Simulation summary

At the DD-PBE0 on HSE06 geometries level, the Mg–Mg complex (Mg(Si)–Mg(Si)) in 4H-SiC (space group P63mc) (4H polytype, charge +1, spin 5/2, on the hexagonal site of Si and the quasi-cubic site of Si, about Cs symmetry, nucleus: C with 3 Si at 1.85 Å and 1 Mg at 2.11 Å, 3.24 Å from the atom with the most spin) shows an isotropic ¹³C hyperfine coupling constant of 6.69 MHz, an anisotropic ¹³C HFC A_aniso (A∥ = A_iso + 2A_aniso) of 6.94 MHz and a local spin population from Voronoi analysis of 0.378 electrons.

According to r2SCAN on HSE06 geometries, Rh at a substitutional site (Rh(C)) in C (space group Fd-3m) (charge 0, spin 1/2, about C3v symmetry, nucleus: C with 4 C at 1.52 to 1.54 Å, 3.65 Å from the atom with the most spin, mean of 3 alike) (remark: in a test radical the isotropic part was over 25% off the all-electron value) has an isotropic ¹³C hyperfine coupling constant of 9.20 MHz and an anisotropic ¹³C HFC A_aniso (A∥ = A_iso + 2A_aniso) of 1.21 MHz.